Simulation summary

* monoclinic Y$_{5}$LuTa$_{2}$O$_{14}$ (space group C2/m, no. 12), keeping the LaY$_{5}$Ta$_{2}$O$_{14}$ lattice: PBE (remark: doubtful) mean electron mass 1.79 m_e
* monoclinic TaNbO$_{5}$ (space group P2/m, no. 10), (001) biaxial strain, ε = +2.25%: PBE mean electron mass 1.26 m_e
* Ga5Al3N8 (space group Cm), +2.4% biaxial strain in the (001) plane, other dimensions held: PBE mean electron mass 0.20 m_e
* trigonal ordered Mg$_{0.25}$Zn$_{0.75}$O (space group P3m1, no. 156): PBEsol mean electron mass 0.20 m_e
* rhombohedral ordered MgSn$_{0.5}$Si$_{0.5}$O$_{3}$ (space group R3, no. 146): PBEsol mean electron mass 0.35 m_e
* orthorhombic ordered Sn$_{0.5}$Ge$_{0.5}$O (space group Pmc2$_{1}$, no. 26): rev-vdW-DF2 mean electron mass 0.40 m_e
* tetragonal Rb$_{2}$HgF$_{4}$ (space group I4/mmm, no. 139): AM05 mean electron mass 0.62 m_e
* pyrochlore Bi2Sn2O7 (space group Fd-3m), +4.5% biaxial strain in the (001) plane, other dimensions held: PBEsol mean electron mass 0.39 m_e
* tetragonal YAlO$_{3}$ (space group I4/mcm, no. 140): PBE mean electron mass 0.64 m_e
* SnPtS2Se2, sheet, +2.4% biaxial strain in its plane: rSCAN (remark: doubtful) mean electron mass 0.54 m_e
* orthorhombic ordered Hf$_{0.25}$Zr$_{0.75}$O$_{2}$ (space group Amm2, no. 38), (001) biaxial strain, ε = -2%: PBE mean electron mass 0.89 m_e
* monoclinic ordered Sc$_{2}$Se$_{0.5}$Te$_{2.5}$ (space group Cm, no. 8): vdW-DF-C09 mean electron mass 0.64 m_e
* orthorhombic ordered W$_{0.75}$Mo$_{0.25}$S$_{2}$ (space group Imm2, no. 44), (010) biaxial strain, ε = +1%: r2SCAN (remark: doubtful) mean electron mass 0.56 m_e
* orthorhombic MgGaAlO$_{4}$ (space group Imma, no. 74), under uniaxial strain of -0.8% in the [100] direction: PBEsol mean electron mass 0.33 m_e
* hexagonal LuPO$_{4}$ (space group P6$_{2}$22, no. 180): PBEsol mean electron mass 0.52 m_e
* WMoSe2Te2 (space group P3m1), +1% biaxial strain in the (0001) plane: MS2 (remark: doubtful) mean electron mass 0.58 m_e